DFT results

gaseous CH2C(OH)CHCO | PBE0-D3(BJ) | d_C-H: 1.08 Å | shortest C–C bond: 1.320 Å | maximum carbon–carbon bond distance: 1.45 Å | shortest C-O bond length: 1.150 Å | upper end of the C-O bond length range: 1.36 Å | d_O-H: 0.96 Å
reactant complex of the gas-phase abstraction Pt(CH3)3Cp + OH → Pt(CH2)(CH3)2Cp + H2O, spin multiplicity 2 | ωB97X-D3(BJ) | C-H bond length (bond that breaks during the reaction): 1.10 Å | C-H Mayer bond order (bond broken by the reaction): 0.95 | distance between the O and H atoms that become bonded in the reaction: 2.77 Å | Mayer bond order (MBO) of the O–H bond created during the reaction: 0.00
the gas-phase abstraction Ni(acac)2 + Cl → Ni(CH3C(O)CHC(CH2)O)(acac) + HCl, acac: acetylacetonate | ωB97X-D3(BJ) (remark: a ground state's spin is unsure) | first reactant's reacting C–H bond length: 1.10 Å | MBO of the reacting C–H bond in reactant 1: 0.96 | q_Hirshfeld(Ni) in the first reactant: 0.42 e | Hirshfeld partial charge on C at the reaction center of the first reactant: -0.12 e
gas-phase abstraction reaction of H atoms with Al(CH3)2Cl to give Al(CH2)(CH3)Cl and H2 | ωB97X-D3(BJ) | first reactant's reacting C–H bond length: 1.10 Å | MBO of the reacting C–H bond in reactant 1: 0.93 | q_Hirshfeld(Al) in the first reactant: 0.58 e | Hirshfeld partial charge on C at the reaction center of the first reactant: -0.31 e
transition state of the gas-phase abstraction Ru(dmbd)(CO)3 + NH2 → Ru(CH3C(CH2)C(CH2)CH2)(CO)3 + NH3, doublet path; dmbd: 2,3-dimethylbutadiene | ωB97X-D3(BJ) | d(C–H) of the breaking bond: 1.28 Å | Mayer bond order for the C-H bond being cleaved: 0.59 | interatomic distance R(N-H) of the incipient bond: 1.31 Å | Mayer bond index for the forming N-H bond: 0.48
gas-phase abstraction from SiH3N(CH3)2 by CH3 to form SiH3N(CH2)(CH3) and CH4 | ωB97X-D3(BJ) | new C–H bond length in the second product: 1.10 Å | MBO of the newly formed C–H bond in product 2: 1.00 | q(C) (Hirshfeld, second product): -0.17 e
gas-phase abstraction Ru(C2H5)Cp(CO)2 + NH2 → Ru(C2H4)Cp(CO)2 + NH3 | ωB97X-D3(BJ) | first reactant's reacting C–H bond length: 1.10 Å | MBO of the reacting C–H bond in reactant 1: 0.97 | q_Hirshfeld(Ru) in the first reactant: 0.33 e | Hirshfeld partial charge on C at the reaction center of the first reactant: -0.14 e
transition state of the gas-phase abstraction Al(CH3CH(CH3)O)(CH3)2 + OH → Al(CH3CH(CH3)O)(CH2)(CH3) + H2O, doublet reaction channel | ωB97X-D3(BJ) | d(C–H) of the breaking bond: 1.44 Å | Mayer bond order for the C-H bond being cleaved: 0.43 | interatomic distance R(O-H) of the incipient bond: 1.23 Å | Mayer bond index for the forming O-H bond: 0.45